When Ga3Al5O12 (space group R3) is calculated with HSE06, the cell volume per atom is 8.9 Å3/atom.